| Formula | Space group | Theory | Result |
|---|---|---|---|
| NbRuSb half-Heusler | - | r2SCAN | density 8.96 g/cm³; energy above competing phases -214 meV/atom; cohesive energy 5.60 eV/atom |
| Mg3Al2B10 | P6/mmm | r2SCAN | density 2.88 g/cm³; cohesive energy 5.13 eV/atom; states at Fermi level 0.134 per eV per atom |
| scheelite-type ZrGeO4 | - | r2SCAN+rVV10 | density 6.06 g/cm³; cohesive energy 6.45 eV/atom |
| Sr6NiIn2 | P-62m | r2SCAN | density 4.02 g/cm³; energy above competing phases 113 meV/atom; cohesive energy 2.45 eV/atom; states at Fermi level 1.02 per eV per atom |
| Tm2CuFeO6 | P21/c | r2SCAN+U | density 8.54 g/cm³; energy above competing phases 36 meV/atom |
| Ir4Si | Cmmm | r2SCAN | density 18.12 g/cm³; energy above competing phases 212 meV/atom; cohesive energy 6.76 eV/atom; states at Fermi level 0.89 per eV per atom |
| Cu6AgZn6 | I4/mmm | r2SCAN | density 8.77 g/cm³; energy above competing phases 15 meV/atom; cohesive energy 2.78 eV/atom; states at Fermi level 0.24 per eV per atom |
| Sn4SbPTe4 | C2/m | r2SCAN | density 6.29 g/cm³; energy above competing phases 78 meV/atom; cohesive energy 2.94 eV/atom; states at Fermi level 0.02 per eV per atom |